Calculated properties

crystal; symmetry; theory; CIE 1976 lightness; CIELAB a* (+ red, − green); CIELAB b*; chroma (C*ab)
orthorhombic Mg2Pd5P; Pbam; DFT-r2SCAN; 81; -1; 2; 2
tetragonal BaAgZnGa2; I-4m2; DFT-r2SCAN; 80; -2; 0.00; 2
cubic Zr3InB; Pm-3m; DFT-r2SCAN; 77; -1; -10; 10
cubic Co2NbIn; Fm-3m; DFT-r2SCAN; 83; 1; 0.00; 1
monoclinic CaPdSn4; P2_1/m; DFT-r2SCAN; 87; 0.00; 3; 3
tetragonal Pd3Au12In; P4/mmm; DFT-r2SCAN; 82; 3; 7; 7
tetragonal La2Pd3P4; P-4m2; DFT-r2SCAN; 69; -1; -3; 4
orthorhombic MgPd2In3; Cmcm; DFT-r2SCAN; 85; 0.00; 1; 1
rhombohedral Sc4Pt2Ag; R-3m; DFT-r2SCAN; 68; 10; 7; 12
orthorhombic SrAgSn3; Cmcm; DFT-r2SCAN; 80; -1; -3; 3
orthorhombic ScPtAl2; Cmcm; DFT-r2SCAN; 78; 1; 5; 5
AuNbSe2; P63/mmc; DFT-r2SCAN; 64; 6; -4; 7
rhombohedral Ba2Mg7; R-3m; DFT-r2SCAN; 86; 0.00; 2; 2
YIr3Si2; P6/mmm; DFT-r2SCAN; 83; -1; 7; 7
cubic TiVMnFe; F-43m; DFT-r2SCAN; 76; 3; 3; 4
Y2Pd2Cu3; C2/m; DFT-r2SCAN; 78; 6; 5; 8
hexagonal Co3Pd; P6_3/mmc; DFT-r2SCAN; 87; -1; 2; 2
BaAu5Ga2; Immm; DFT-r2SCAN; 86; -4; 7; 8
tetragonal Mg2PdGa8; P4/mmm; DFT-r2SCAN; 92; -1; 1; 2
tetragonal Pd12AlBi3; P4/mmm; DFT-r2SCAN; 85; -1; 1; 1
orthorhombic Li2TaO3; Immm; DFT-r2SCAN; 65; -5; 11; 12
BaLa4S5; C2/m; r2SCAN+rVV10; 51; 14; 10; 17
Y3MgPt12; P4/mmm; DFT-r2SCAN; 80; -4; -8; 9
orthorhombic Y6Ir2Ga; Immm; DFT-r2SCAN; 78; -3; 4; 5